Relaxed structures from a DFT study of the aqueous equilibrium [Hf(OH)4(H2O)2] + C4H4O4 + H2O ⇌ [Hf(C4H2O4)(OH)2(H2O)5]; ligand, in any protonation state: maleate

They can include metastable forms and fragments. Learned potentials proposed many of the starting structures.

A dissolved species (4 C, 14 H, 1 Hf and 11 O atoms, singlet), relaxed in B3LYP-D4 in a continuum of water:
30
pbc="F F F"
Hf 1.084 -0.332 -0.547
O -1.031 0.051 -0.606
C -1.916 0.871 -1.049
O -1.816 1.448 -2.156
C -3.081 1.139 -0.168
C -3.083 0.838 1.141
C -1.944 0.176 1.874
O -1.017 0.933 2.3
O -1.994 -1.067 2.043
H -3.93 1.652 -0.626
H -3.955 1.089 1.755
O 0.824 1.168 -2.308
O 1.257 -0.229 1.752
O 2.967 0.427 -0.729
O 2.656 -2.008 0.039
O 0.742 1.905 0.326
O -0.123 -2.192 0.319
O 1.051 -1.505 -2.204
H 1.195 0.81 -3.13
H 0.004 1.891 0.975
H 1.198 -2.453 -2.084
H -0.799 -1.884 0.973
H 2.628 -2.507 0.872
H 0.42 0.164 2.151
H 3.072 1.329 -1.061
H 0.492 2.558 -0.347
H 1.392 -1.073 2.211
H -0.151 1.31 -2.473
H 3.526 -1.575 0.015
H 0.333 -2.936 0.741

A dissolved species (4 C, 8 H, 1 Hf and 8 O atoms, singlet), relaxed in B3LYP-D4 in a continuum of water:
21
pbc="F F F"
Hf -1.09 -0.35 -0.294
O 0.41 1.094 -0.657
C 1.632 1.333 -0.305
O 2.572 1.37 -1.106
C 1.928 1.643 1.133
C 1.474 1.088 2.273
C 0.503 -0.023 2.516
O -0.133 -0.568 1.524
O 0.343 -0.406 3.681
H 2.701 2.411 1.238
H 1.9 1.467 3.206
O -1.585 0.003 -2.474
O 0.585 -1.694 -1.193
O -2.104 -2.049 -0.301
O -2.499 0.925 0.283
H -3.456 0.799 0.337
H -1.862 -0.76 -3.009
H 0.34 -2.51 -1.658
H -2.006 -2.992 -0.479
H 1.312 -1.295 -1.698
H -0.964 0.514 -3.019

A dissolved species (4 C, 10 H, 1 Hf and 9 O atoms, singlet), relaxed in B3LYP-D4 in a continuum of water:
24
pbc="F F F"
Hf 0.897 1.308 0.36
O 1.276 -3.025 0.687
C 0.143 -2.576 0.615
O -0.388 -1.768 1.519
C -0.77 -2.947 -0.514
C -1.025 -2.148 -1.562
C -0.503 -0.76 -1.687
O 0.415 -0.396 -0.854
O -0.971 0.002 -2.557
H -1.188 -3.958 -0.476
H -1.675 -2.491 -2.37
O 1.324 0.065 1.943
O -1.367 0.869 0.842
O -0.01 2.263 -1.511
O 2.765 1.584 -0.284
O 0.568 3.047 1.27
H -0.642 2.992 -1.403
H -1.456 -0.074 1.087
H 1.583 0.394 2.816
H 3.121 2.317 -0.804
H -0.242 3.539 1.456
H 0.347 -1.173 1.922
H -1.751 1.375 1.575
H -0.449 1.561 -2.07

A dissolved species (4 C, 10 H, 1 Hf and 9 O atoms, singlet), relaxed in B3LYP-D4 in a continuum of water:
24
pbc="F F F"
Hf 0.401 -0.343 0.645
O -1.408 0.352 -0.265
C -1.883 0.749 -1.397
O -3.009 1.255 -1.506
C -1.048 0.623 -2.634
C -0.256 -0.4 -2.998
C -0.017 -1.692 -2.275
O 0.154 -1.702 -0.997
O 0.018 -2.727 -2.959
H -1.209 1.431 -3.355
H 0.19 -0.373 -3.997
O 1.709 0.199 2.507
O 0.957 -2.097 1.525
O 1.982 0.322 -0.39
O -1.187 -0.425 2.319
O 0.176 1.928 1.218
H 2.515 1.077 -0.107
H 0.979 2.472 1.166
H 1.355 0.833 3.153
H 0.808 -2.9 1.008
H -0.889 -0.699 3.202
H 1.927 -0.605 3.008
H -0.491 2.382 0.677
H -1.773 0.338 2.451

A dissolved species (4 C, 8 H, 1 Hf and 8 O atoms, singlet), relaxed in B3LYP-D4 in a continuum of water:
21
pbc="F F F"
Hf -1.22 -0.268 -0.266
O 0.174 1.298 -0.548
C 1.337 1.755 -0.22
O 1.837 2.75 -0.761
C 2.137 1.062 0.841
C 1.727 0.443 1.962
C 0.344 0.253 2.511
O -0.622 -0.095 1.722
O 0.182 0.403 3.727
H 3.216 1.185 0.704
H 2.5 0.108 2.661
O -1.444 -0.277 -2.518
O 0.64 -1.486 -0.852
O -1.993 -2.081 -0.044
O -2.858 0.851 -0.203
H -3.782 0.601 -0.338
H -0.695 -0.581 -3.058
H 0.563 -2.384 -1.212
H -1.675 -2.98 0.102
H 1.42 -1.081 -1.264
H -1.79 0.523 -2.947

A dissolved species (4 C, 8 H, 1 Hf and 8 O atoms, singlet), relaxed in B3LYP-D4 in a continuum of water:
21
pbc="F F F"
Hf -1.027 -0.412 -0.323
O 0.558 0.94 -0.72
C 1.738 1.214 -0.27
O 2.757 1.174 -0.969
C 1.887 1.67 1.153
C 1.387 1.158 2.293
C 0.507 -0.028 2.516
O -0.083 -0.599 1.509
O 0.37 -0.444 3.673
H 2.585 2.508 1.25
H 1.703 1.625 3.229
O -1.624 -0.064 -2.48
O 0.499 -1.8 -1.346
O -2.075 -2.088 -0.176
O -2.397 0.94 0.149
H -3.356 0.851 0.227
H -1.026 -0.361 -3.186
H 0.232 -2.624 -1.785
H -1.957 -3.045 -0.166
H 1.248 -1.44 -1.849
H -1.927 0.825 -2.728

A dissolved species with 12 outer waters (4 C, 32 H, 1 Hf and 20 O atoms, singlet), relaxed in B3LYP-D4 in a continuum of water:
57
pbc="F F F"
Hf 0.345 0.164 1.252
O 1.727 1.767 1.622
C 2.488 2.107 2.6
O 3.724 2.193 2.507
C 1.862 2.479 3.912
C 1.049 1.751 4.697
C 0.536 0.364 4.477
O 0.63 -0.17 3.298
O 0.046 -0.242 5.439
H 2.203 3.449 4.291
H 0.762 2.17 5.665
O 0.564 0.694 -0.897
O 2.233 -0.966 0.829
O -0.616 -1.555 0.907
O -1.253 1.35 1.418
H -2.196 1.13 1.228
H 0.663 -0.067 -1.541
H 2.228 -1.764 0.239
H -0.36 -2.5 0.929
H 3.082 -0.46 0.657
H -0.073 1.353 -1.305
O -1.791 -1.751 -1.549
H -0.981 -1.667 -2.096
H -1.439 -1.628 -0.627
O -3.86 0.77 0.753
H -4.446 1.528 0.896
H -3.709 0.739 -0.225
O -0.02 -4.268 0.501
H -0.771 -4.482 -0.112
H 0.051 -5.007 1.123
O 4.406 0.51 0.376
H 4.283 1.145 1.119
H 4.055 0.999 -0.405
O -1.158 3.848 0.437
H -0.301 4.251 0.646
H -1.147 2.964 0.897
O -3.168 0.594 -1.89
H -2.669 -0.259 -1.818
H -2.476 1.29 -1.949
O -4.835 0.579 -4.083
H -4.265 0.54 -4.865
H -4.21 0.585 -3.318
O 2.023 -3.1 -0.798
H 2.779 -3.677 -0.982
H 1.339 -3.658 -0.343
O -1.124 2.478 -1.881
H -0.843 2.979 -2.662
H -1.148 3.121 -1.122
O -2.088 -4.472 -1.248
H -2.05 -3.506 -1.461
H -1.877 -4.924 -2.079
O 0.799 -1.394 -2.52
H 1.232 -1.294 -3.381
H 1.316 -2.072 -2.017
O 3.064 1.88 -1.623
H 3.201 1.602 -2.542
H 2.188 1.511 -1.378

A dissolved species with 12 outer waters (4 C, 32 H, 1 Hf and 20 O atoms, singlet), relaxed in B3LYP-D4 in a continuum of water:
57
pbc="F F F"
Hf 0.519 -0.08 0.745
O 2.048 1.088 -0.223
C 3.147 1.605 0.229
O 4.267 1.234 -0.14
C 3.069 2.757 1.189
C 2.469 2.818 2.391
C 1.677 1.741 3.046
O 1.561 0.605 2.428
O 1.152 1.946 4.151
H 3.653 3.624 0.86
H 2.563 3.734 2.978
O -0.11 -0.719 -1.248
O 1.898 -1.825 0.599
O -0.627 -1.375 1.849
O -0.871 1.344 0.776
H -1.842 1.217 0.926
H -0.68 -1.535 -1.324
H 1.477 -2.705 0.385
H -0.267 -2.229 2.128
H 2.721 -1.729 0.025
H -0.423 -0.039 -1.922
O 4.037 -1.47 -0.911
H 4.192 -0.515 -0.739
H 3.671 -1.506 -1.829
O -3.057 -1.863 0.847
H -3.554 -2.461 1.427
H -2.181 -1.709 1.302
O -0.837 3.202 -1.185
H -0.847 2.576 -0.412
H -1.65 3.722 -1.1
O 2.023 1.08 -3.087
H 2.093 1.094 -2.11
H 1.054 1.129 -3.239
O -2.932 0.866 -4.627
H -2.782 0.21 -5.326
H -3.71 0.537 -4.15
O -3.542 0.9 1.204
H -3.523 -0.072 1.067
H -3.571 1.015 2.184
O 0.583 -4.084 0.048
H -0.21 -3.771 -0.445
H 1.03 -4.701 -0.551
O -1.607 -2.915 -1.192
H -2.088 -3.243 -1.966
H -2.287 -2.64 -0.525
O -0.747 1.153 -2.97
H -1.533 1.052 -3.557
H -0.89 1.963 -2.418
O -3.381 1.273 3.934
H -2.515 0.822 4.115
H -4.031 0.797 4.472
O -0.992 0.018 4.297
H -0.25 0.659 4.309
H -0.868 -0.486 3.46
O 2.881 -1.486 -3.421
H 2.518 -0.563 -3.37
H 2.103 -2.062 -3.383

A dissolved species with 12 outer waters (4 C, 38 H, 1 Hf and 23 O atoms, singlet), relaxed in B3LYP-D4 in a continuum of water:
66
pbc="F F F"
Hf 0.695 0.291 0.104
O -1.463 0.335 0.043
C -2.486 0.681 -0.647
O -2.429 0.988 -1.863
C -3.796 0.718 0.05
C -3.947 0.45 1.356
C -2.834 0.068 2.294
O -2.239 0.989 2.912
O -2.592 -1.168 2.433
H -4.657 0.991 -0.564
H -4.941 0.502 1.813
O 0.179 1.099 -2.023
O 0.43 0.881 2.288
O 2.477 1.25 -0.418
O 2.393 -0.823 1.241
O 0.212 2.559 0.284
O -0.085 -1.579 1.267
O 1.052 -1.282 -1.206
H 0.538 0.552 -2.761
H -0.62 2.871 0.733
H 1.529 -2.029 -0.818
H -0.979 -1.501 1.659
H 2.176 -1.081 2.164
H -0.517 0.983 2.558
H 2.402 2.185 -0.658
H 0.374 3.141 -0.493
H 0.816 0.243 2.943
H -0.817 1.079 -2.124
H 3.283 -0.395 1.258
H 0.011 -2.503 0.93
O -2.01 3.358 1.564
H -2.188 2.557 2.117
H -1.812 4.065 2.196
O -1.23 -2.767 -1.723
H -1.927 -2.633 -1.038
H -0.493 -2.149 -1.496
O 1.47 -1.046 3.859
H 1.959 -0.804 4.659
H 0.616 -1.458 4.161
O 1.034 -0.786 -3.832
H 1.121 -1.178 -2.924
H 0.091 -0.941 -4.062
O 3.438 0.793 -2.944
H 3.08 0.822 -2.021
H 2.731 0.373 -3.464
O 0.075 -4.154 0.361
H -0.333 -3.94 -0.506
H 0.97 -4.461 0.15
O 4.668 0.657 0.931
H 3.96 1.011 0.323
H 5.313 0.225 0.351
O -3.241 -2.724 0.201
H -3.284 -3.645 0.5
H -3.061 -2.202 1.016
O 3.415 3.567 -3.082
H 3.463 2.579 -3.097
H 4.137 3.842 -2.498
O 0.791 3.784 -2.142
H 0.553 2.853 -2.343
H 1.741 3.829 -2.398
O -0.981 -1.973 4.543
H -1.075 -2.937 4.569
H -1.575 -1.677 3.81
O -1.805 -1.159 -3.898
H -2.087 -0.357 -3.422
H -1.691 -1.817 -3.171

A dissolved species with 12 outer waters (4 C, 38 H, 1 Hf and 23 O atoms, singlet), relaxed in B3LYP-D4 in a continuum of water:
66
pbc="F F F"
Hf -0.064 -0.219 -0.74
O -2.194 0.083 -0.66
C -3.157 0.713 -1.232
O -3.214 0.91 -2.466
C -4.231 1.234 -0.346
C -4.104 1.319 0.987
C -2.897 0.893 1.78
O -1.961 1.725 1.92
O -2.914 -0.262 2.301
H -5.133 1.6 -0.842
H -4.921 1.739 1.586
O -0.55 0.713 -2.808
O 0.342 0.444 1.419
O 1.754 0.542 -1.386
O 1.613 -1.625 0.035
O -0.527 2.097 -0.481
O -1.112 -1.815 0.689
O -0.255 -1.844 -1.986
H -0.16 0.281 -3.62
H -1.136 2.24 0.272
H -0.011 -2.688 -1.581
H -1.73 -1.357 1.297
H 1.448 -2.269 0.767
H -0.441 0.937 1.784
H 1.737 1.388 -1.869
H 0.234 2.719 -0.341
H 0.598 -0.201 2.136
H -1.533 0.768 -2.926
H 2.477 -1.195 0.217
H -0.555 -2.397 1.252
O -4.629 -2.183 1.291
H -4.386 -2.242 0.356
H -4.047 -1.472 1.647
O 3.819 0.076 0.143
H 3.156 0.357 -0.555
H 4.656 -0.083 -0.317
O 1.273 2.921 -2.965
H 0.483 2.347 -3.038
H 1.723 2.84 -3.82
O 2.659 2.018 1.723
H 1.799 1.552 1.615
H 3.279 1.43 1.237
O -1.479 -0.518 4.622
H -1.872 -1.263 5.1
H -2 -0.445 3.782
O 0.995 -0.968 3.606
H 1.681 -0.351 3.96
H 0.15 -0.796 4.093
O 1.582 3.772 -0.226
H 1.855 3.559 -1.137
H 2.139 3.226 0.372
O 0.827 -3.141 2.099
H 1.07 -4.023 2.417
H 1.001 -2.491 2.826
O 2.859 0.929 4.294
H 3.762 0.613 4.448
H 2.89 1.378 3.416
O -1.163 -2.446 -4.418
H -0.916 -3.367 -4.587
H -0.865 -2.262 -3.481
O 2.853 -0.908 -3.422
H 2.896 -1.84 -3.164
H 2.467 -0.442 -2.634
O 0.599 -0.393 -4.966
H 0.044 -1.207 -4.962
H 1.437 -0.651 -4.514
